DFT results

| Crystal | Symmetry | Case | Functional | Binding energy of the lowest singlet exciton by the Bethe-Salpeter equation [eV] | Height of the first bright exciton above the lowest singlet [meV] | Separation of the lowest singlet from the first that isn't dark [meV] | Total oscillator strength of the first bright exciton [per nm³] | Best-polarised oscillator strength of the first bright exciton [per nm³] | Height of the lowest singlet exciton above the lowest triplet [meV] |
|---|---|---|---|---|---|---|---|---|---|
| MgCN2 | R-3m | gap: G0W0 | the Bethe-Salpeter equation (on r2SCAN's bands) | 1.877 | 1484 | 1429 | 0.16 | 0.2 | 451.8 |
| BF3 | P212121 | gap: G0W0 | the Bethe-Salpeter equation (on r2SCAN's bands) | 4.199 | 1627 | 1602 | 0.20 | 0.6 | 228.0 |